First-principles data

- IrMo$_3$ in Pm$\bar{3}$n: HSE06 hybrid DFT electronic density of states near the Fermi level (within about 0.4 eV) 0.883 states/eV per atom
- CoRh$_2$Ir$_8$(100) slab in C2/m, film thickness 13.2 Å: r2SCAN meta-GGA electronic density of states near the Fermi level (within about 0.2 eV) 1.115 states/eV per atom, degree of spin polarisation around E$_F$ -11.29 %, largest on-site spin moment 2.033 Bohr magnetons
- Pt$_3$Mo$_7$W$_2$ in Pm: HSE06 hybrid DFT electronic density of states near the Fermi level (within about 0.4 eV) 0.638 states/eV per atom
- PdRhLaSbAs(100) slab in P4/nmm, film thickness 17.9 Å: SevenNet-0 (machine-learned potential) γ$_{surf}$ 0.71 J m⁻²
- NbLaO$_4$ in P2/c: DFT (PBEsol) ΔE$_f$ -3.21 eV/atom
- SnTl$_2$F$_2$Br$_4$ in C2/m: DFT-LDA effective mass of electrons 0.65 m_e
- Pd5In6 in C2/m: r2SCAN meta-GGA electronic density of states near the Fermi level (within about 0.4 eV) 0.326 states/eV per atom
- PdAg$_2$F$_4$(010) slab in P2$_1$/c, film thickness 13.1 Å: DFT (PBEsol) conduction band minimum below the vacuum level 4.84 eV